Simulation summary

r²SCAN gives Sr4PbO5 in C2/m a density of 6.13 g/cm³, an energy above competing phases of 26 meV/atom and a cohesive energy of 5.01 eV/atom.
r²SCAN gives orthorhombic AlN (aluminum nitride) in Pnnm, orthorhombic a density of 3.24 g/cm³, an energy above competing phases of 19 meV/atom and a cohesive energy of 5.80 eV/atom. Experimentally, AlN (cph, P63mc) has a density of 3.27 g/cm³ (from lattice parameter). Experimentally, AlN (wurtzite, P63mc) has a cohesive energy of 5.835 eV per atom.
r²SCAN predicts that Ni4Si3P in Pm has a density of 6.09 g/cm³, an energy above competing phases of 24 meV/atom, a cohesive energy of 4.95 eV/atom and a states at Fermi level of 0.35 per eV per atom.
r²SCAN predicts that triclinic B2O3NH3 in P1, triclinic has a density of 2.01 g/cm³, an energy above competing phases of 32 meV/atom and a cohesive energy of 5.22 eV/atom.
r²SCAN gives beta-B2O3 a density of 3.10 g/cm³, an energy above competing phases of 11 meV/atom and a cohesive energy of 6.71 eV/atom. As measured, it has a density of 3.11 g/cm³ (B2O3-II). As measured, B2O3 (phase not stated) has a cohesive energy of 748.81 kcal/mol (single crystal, 0 K).
r²SCAN gives tetragonal CeHf7O16 (cerium hafnium oxide) in P-42m, tetragonal a density of 7.87 g/cm³, an energy above competing phases of 71 meV/atom and a cohesive energy of 7.64 eV/atom.
r²SCAN gives triclinic BaMo4O8 (barium molybdenum oxide) in P-1, triclinic a density of 5.77 g/cm³, an energy above competing phases of 4 meV/atom and a cohesive energy of 5.89 eV/atom.
r²SCAN+rVV10 predicts that trigonal MgAl2SnS5 (magnesium aluminum tin sulfide) in P-3m1, trigonal has a density of 3.01 g/cm³, an energy above competing phases of 63 meV/atom and a cohesive energy of 4.28 eV/atom.
r²SCAN+D4 gives tetragonal scheelite BiVO4 in I4_1/a, tetragonal a density of 7.12 g/cm³ and an energy above competing phases of -68 meV/atom. In experiments on BiVO4 (pucherite, Pbcn), the density is 6.69 g/cm³.
r²SCAN gives orthorhombic Ag2CdGeTeS3 in Pmn2_1, orthorhombic a density of 5.21 g/cm³ and a cohesive energy of 3.08 eV/atom.
r²SCAN gives hexagonal Mn3Co3Ge2As in P-62m, hexagonal a density of 8.03 g/cm³, an energy above competing phases of 60 meV/atom, a cohesive energy of 4.07 eV/atom and a states at Fermi level of 0.38 per eV per atom.
r²SCAN+rVV10 gives CuAu-I ordered In0.5Ga0.5As a density of 5.51 g/cm³, an energy above competing phases of 23 meV/atom and a cohesive energy of 3.33 eV/atom.
r²SCAN+rVV10 gives orthorhombic GeSeS in I2_12_12_1, orthorhombic a density of 4.04 g/cm³, an energy above competing phases of 4 meV/atom and a cohesive energy of 3.63 eV/atom. Experimentally, GeSeS (β) has a density of 3.6 g/cm³ (phase obtained by shock compression).
r²SCAN+U predicts that rhombohedral Cu3Fe4AuO8 (copper iron gold oxide) in R-3m, rhombohedral has a density of 6.56 g/cm³ and an energy above competing phases of 65 meV/atom.
r²SCAN+rVV10 gives trigonal BaB2N2F2 in P-3, trigonal a density of 3.94 g/cm³, an energy above competing phases of 33 meV/atom and a cohesive energy of 6.30 eV/atom.
r²SCAN gives hexagonal MoBO3 in P-62c, hexagonal a density of 5.02 g/cm³, an energy above competing phases of 89 meV/atom and a cohesive energy of 6.20 eV/atom.
r²SCAN gives BaBi6O in P-3m1 a density of 8.40 g/cm³, a cohesive energy of 2.96 eV/atom and a states at Fermi level of 0.092 per eV per atom.
r²SCAN gives orthorhombic Sr2CeO4 (strontium cerium oxide) in Pbam, orthorhombic a density of 5.51 g/cm³, an energy above competing phases of -36 meV/atom and a cohesive energy of 6.04 eV/atom.
r²SCAN predicts that cubic ordered In0.75Al1.25O3 in Ia-3d, cubic has a density of 5.38 g/cm³, an energy above competing phases of 49 meV/atom and a cohesive energy of 5.67 eV/atom.
r²SCAN+rVV10 gives rhombohedral Cu3TaTe3S in R3m, rhombohedral a density of 6.70 g/cm³, an energy above competing phases of 18 meV/atom and a cohesive energy of 4.31 eV/atom.
r²SCAN+rVV10 gives trigonal WBSe3 in P-3m1, trigonal a density of 7.60 g/cm³, an energy above competing phases of 7 meV/atom and a cohesive energy of 5.02 eV/atom.
r²SCAN+U gives orthorhombic PtVO4 (platinum vanadium oxide) in Cmmm, orthorhombic a density of 8.29 g/cm³ and an energy above competing phases of 6 meV/atom.
r²SCAN+rVV10 gives Sn20Te9S30Cl20 in P1 (no spin) a density of 3.85 g/cm³ and a cohesive energy of 3.31 eV/atom.
r²SCAN predicts that tetragonal ordered RbGa0.5Al0.5Sn2 in I-42d, tetragonal has a density of 5.01 g/cm³, an energy above competing phases of 72 meV/atom and a cohesive energy of 2.79 eV/atom.
r²SCAN gives tetragonal CuZn2GaTe4 (copper zinc gallium telluride) in I-4, tetragonal a density of 5.75 g/cm³, an energy above competing phases of 6 meV/atom and a cohesive energy of 2.79 eV/atom.
r²SCAN+U gives orthorhombic SrV2O5 (strontium vanadium oxide) in Pmmn, orthorhombic a density of 4.19 g/cm³ and an energy above competing phases of -1 meV/atom.
r²SCAN+rVV10 predicts that tetragonal CuAuAl2Te4 (copper gold aluminum telluride) in I-42m, tetragonal has a density of 6.06 g/cm³, an energy above competing phases of 37 meV/atom and a cohesive energy of 3.52 eV/atom.
r²SCAN+rVV10 predicts that dimorphite (As4S3) has a density of 3.55 g/cm³, an energy above competing phases of 16 meV/atom and a cohesive energy of 3.19 eV/atom. In the lab, it shows a density of 3.58 g/cm³ (dimorphite (II), natural mineral).
r²SCAN gives Hf5Ge3B in P63/mcm a density of 12.00 g/cm³, an energy above competing phases of 10 meV/atom, a cohesive energy of 6.32 eV/atom and a states at Fermi level of 0.53 per eV per atom.
r²SCAN+D4 gives monoclinic CdSb2Se2S2 in C2/m, monoclinic a density of 5.17 g/cm³ and an energy above competing phases of 8 meV/atom.
r²SCAN gives rhombohedral Hf4C3 (hafnium carbide) in R-3m, rhombohedral (without spin polarization) a density of 12.51 g/cm³, a cohesive energy of 7.90 eV/atom and a states at Fermi level of 0.373 per eV per atom.
r²SCAN predicts that tetragonal TlCuCd2Sb2Se4S2 in I-42m, tetragonal has a density of 5.61 g/cm³, an energy above competing phases of 28 meV/atom and a cohesive energy of 2.91 eV/atom.